| crystal | space group | functional | remark | ΔEf [eV/atom] |
|---|---|---|---|---|
| tetragonal Al1 O6 Sc1 Y2 | P4/mmm, no. 123 | PBEsol | doubtful: it includes the strain energy of another functional's geometry | -3.2 |
| trigonal C2 Ge2 Sn1 Ti3 | P3m1, no. 156 | PBE | - | 0.2 |
| rhombohedral Bi1 Fe1 La1 O6 Sc1 | R3, no. 146 | r2SCAN+rVV10 | doubtful: it includes the strain energy of another functional's geometry | -2.7 |
| trigonal Al1 Au1 S2 | P-3m1, no. 164 | MACE-MPA-0 (machine-learned potential) | - | -0.4 |
| monoclinic Ir1 Pd1 Pt2 Si4 | Pm, no. 6 | LDA | doubtful: it includes the strain energy of another functional's geometry | -0.7 |
| orthorhombic ordered In0.75Ga0.25Te | Cmmm, no. 65 | PET-MAD-S 1.6 (machine-learned potential) | - | -0.4 |
| VZn2Al | P4/mmm | PET-MAD-S 1.6 (machine-learned potential) | - | -0.2 |
| monoclinic ordered Ta0.5Nb0.5N | Pm, no. 6 | PBE | - | -1.2 |
| orthorhombic ordered Sn0.2Si0.8C | Imm2, no. 44 | PBE | - | 0.0 |
| orthorhombic Ag1 Al1 Cu1 Pt1 | Pmmm, no. 47 | r2SCAN | - | -0.4 |
| orthorhombic Ba2 O4 Sn1 | Pnma, no. 62 | PBE | doubtful: it includes the strain energy of another functional's geometry | -2.2 |
| orthorhombic Cd1 Co2 Dy2 | Pbam, no. 55 | PBE | - | -0.2 |
| hexagonal Hf1 Mo2 N3 | P-6m2, no. 187 | PBE | doubtful: it includes the strain energy of another functional's geometry | -0.7 |
| tetragonal O6 Sc2 Si1 Zn1 | I4/m, no. 87 | LDA | - | -3.0 |
| hexagonal Se2 Sn1 Zn1 | P-6m2, no. 187 | PET-MAD-S 1.6 (machine-learned potential) | doubtful: it includes the strain energy of another functional's geometry | -0.5 |
| rhombohedral Hg4 P1 | R-3m, no. 166 | PBE | - | 0.3 |